Task: estimate the r²SCAN+D3(BJ) result for a sheet of TiMoSe4 [Cm] (2 layers).
Answer: workfunction 5.83 eV

Q: What does mTASK give for the (001) SrPd5Bi2 surface [Immm] (11.5 Å film)?
A: The workfunction is 3.96 eV.

Q: What does PBEsol give for a sheet of Ta2MoS5Se (remark: doubtful)?
A: The workfunction is 5.83 eV.

Q: What does r2SCAN give for the (010) SrRh2Ga2 surface [Fddd] (7.8 Å film)?
A: The workfunction is 3.92 eV.

Q: What does r²SCAN+D3(BJ)-ATM give for the (101) surface of Nb5Al3 [I4/mcm] (9.1 Å film)?
A: The workfunction is 4.13 eV.

Task: estimate the r2SCAN result for the (001) MgY6Ru5 surface [Immm] (21.6 Å film).
Answer: workfunction 3.47 eV

Task: estimate the HSE06 result for a (100) film of Co2N (about 8 Å thick).
Answer: workfunction 4.62 eV

Task: estimate the LDA result for a two-dimensional structure of ScTe3 [Cmcm] (2 layers).
Answer: workfunction 4.85 eV